First-principles data

With r2SCAN, we obtain for rhombohedral Ga1 Ni3 Sc4 (R-3m, #166) an unscreened plasma frequency of 4.34 eV, a √⟨v_F²⟩ of 4.79 ×10⁵ m/s, an interconnect figure of merit ρλ of 12.9 ×10⁻¹⁶ Ω m², a smallest principal plasma frequency of 4.00 eV, a plasma frequency along the direction where it is highest of 4.50 eV and a ρ_0λ along the best axis of 12.1 ×10⁻¹⁶ Ω m².

With HSE06, we obtain for cubic Li3 S4 V1 (P-43m, #215) a computed min. direct gap of 3.26 eV and a computed SOC-corrected band gap of 2.98 eV.

With r2SCAN+U+rVV10, we obtain for monoclinic Br6 Li1 Na1 V1 (C2, #5) a ΔE_hull of 59 meV atom⁻¹ and a crystallographic density D_x of 3.91 g/cm^3.

Calculations on Ti3AuCN (P-3m1) with r2SCAN yield a shear modulus of elasticity of 101 GPa, an E of 260 GPa, a Poisson's coefficient ν of 0.28, a crystallographic density D_x of 8.21 g/cm^3, a bulk modulus under hydrostatic loading of 201 GPa and an A^U of 0.29.